Formula; Symmetry; Theory; Result
orthorhombic IrRhBa2; Amm2; r²SCAN; "EFG tensor eigenvalue V_zz for Rh 5.67 ×10²¹ V/m²; EFG asymmetry (Rh) 0.66"
Rb2TlMn2F7; I4/mmm; r²SCAN+U; "EFG tensor eigenvalue V_zz for Mn -0.79 ×10²¹ V/m²; EFG asymmetry (Mn) 0.00; Mn quadrupolar coupling constant C_Q (absolute value) 6.29 MHz; highest-frequency Mn NQR line 1.89 MHz"
triclinic Ni2Mn3TiP6O24; P1; r²SCAN+U; "EFG tensor eigenvalue V_zz for Ti 0.48 ×10²¹ V/m²; EFG asymmetry (Ti) 0.43; Ti quadrupolar coupling constant C_Q (absolute value) 2.85 MHz; highest-frequency Ti NQR line 0.599 MHz"
triclinic BaCo2As2O8; P-1; r²SCAN+U; "EFG tensor eigenvalue V_zz for Ba 8.47 ×10²¹ V/m²; EFG asymmetry (Ba) 0.87; Ba quadrupolar coupling constant C_Q (absolute value) 48.4 MHz; highest-frequency Ba NQR line 27.0 MHz; EFG tensor eigenvalue V_zz for Co -5.34 ×10²¹ V/m²; EFG asymmetry (Co) 0.29"
trigonal Pd6Ca2Ge; P-3m1; r²SCAN; "EFG tensor eigenvalue V_zz for Ca 0.40 ×10²¹ V/m²; EFG asymmetry (Ca) 0.00; Ca quadrupolar coupling constant C_Q (absolute value) 0.396 MHz; highest-frequency Ca NQR line 0.085 MHz; EFG tensor eigenvalue V_zz for Pd -8.53 ×10²¹ V/m²; EFG asymmetry (Pd) 0.32"
orthorhombic RhP2; Pnnm; r²SCAN; "EFG tensor eigenvalue V_zz for Rh 9.95 ×10²¹ V/m²; EFG asymmetry (Rh) 0.61; EFG tensor eigenvalue V_zz for P -5.29 ×10²¹ V/m²; EFG asymmetry (P) 0.42"
monoclinic TiLaSi2O7; C2; r²SCAN+U; "EFG tensor eigenvalue V_zz for La -22.9 ×10²¹ V/m²; EFG asymmetry (La) 0.94; La quadrupolar coupling constant C_Q (absolute value) 114 MHz; highest-frequency La NQR line 22.1 MHz; EFG tensor eigenvalue V_zz for Ti 3.49 ×10²¹ V/m²; EFG asymmetry (Ti) 0.14"
orthorhombic Sn4Mn4Nd3; Immm; r²SCAN; "EFG tensor eigenvalue V_zz for Mn -2.91 ×10²¹ V/m²; EFG asymmetry (Mn) 0.36; Mn quadrupolar coupling constant C_Q (absolute value) 23.2 MHz; highest-frequency Mn NQR line 6.79 MHz"